DFT results

rhombohedral Rb2Na2Se (rubidium sodium selenide) in R-3m by r2SCAN meta-GGA => V/N 44.8 Å3/atom
orthorhombic Be2PH in Cmcm by r2SCAN+rVV10 => V/N 11.9 Å3/atom
MgSnN2 in P4/m by HSE06 hybrid DFT => V/N 16.3 Å3/atom
orthorhombic La2NiIrSi2 (lanthanum nickel iridium silicide) in Imm2 by revTPSS => V/N 20.6 Å3/atom
Y2Bi3Te in P4mm by r2SCAN meta-GGA => V/N 30.3 Å3/atom
tetragonal Ba2GeP4 in I-42d by r2SCAN meta-GGA => V/N 26.9 Å3/atom
orthorhombic BaGe2O5 in Cmce by r2SCAN meta-GGA => V/N 12.3 Å3/atom
rhombohedral Cu3ZnRe6AsTe3S7 in R3c by r2SCAN meta-GGA => V/N 22.6 Å3/atom
monoclinic Bi2FeGaO6 (bismuth iron gallium oxide) in Pc by r2SCAN+U => V/N 12.3 Å3/atom
tetragonal Sc3C4 (scandium carbide) in P4/mcc by r2SCAN meta-GGA => V/N 11.9 Å3/atom
Ba7Ca2Mn5O20 in R-3m by r2SCAN meta-GGA => V/N 14.8 Å3/atom
CoGaO3 in C2/m by r2SCAN meta-GGA => V/N 9.7 Å3/atom
Mg7ZnO8 in P4/mmm by r2SCAN meta-GGA => V/N 9.3 Å3/atom
CaHf3C2N2 in P63/mmc by r2SCAN meta-GGA => V/N 12.8 Å3/atom
rhombohedral MgNiO3 (magnesium nickel oxide) in R-3 by r2SCAN+rVV10 => V/N 9.2 Å3/atom
FeRh3Be16Al4 in P-43m by r2SCAN meta-GGA => V/N 9.3 Å3/atom
rhombohedral Cu37Ga9Si6 (copper gallium silicide) in R3m by r2SCAN meta-GGA => V/N 12.2 Å3/atom
tetragonal Ba-La-In compound BaLa6In in P4/mmm by r2SCAN meta-GGA => V/N 37.3 Å3/atom
rhombohedral LiSbP2S6 in R3 by r2SCAN meta-GGA => V/N 23.2 Å3/atom
PrFeO4 in Cmc21 by r2SCAN meta-GGA => V/N 11.6 Å3/atom
orthorhombic KGeB6 in Cmce by r2SCAN meta-GGA => V/N 12.6 Å3/atom
příbramite (CuSbSe2) by r2SCAN+rVV10 => V/N 23.4 Å3/atom
monoclinic CaCdTi2O6 (calcium cadmium titanium oxide) in P21/m by r2SCANh => V/N 11.0 Å3/atom
orthorhombic ordered Sc0.5Al0.5N in Pna21 by r2SCAN meta-GGA => V/N 12.1 Å3/atom